r2SCAN meta-GGA predicts that tetragonal CaB2C2 in I4/mcm, no. 140 has a calculated band-gap energy of 0.67 eV. r2SCAN+rVV10 gives hexagonal CsY3Zr5N9 in P6_3mc, no. 186 a calculated band-gap energy of 0.00 eV.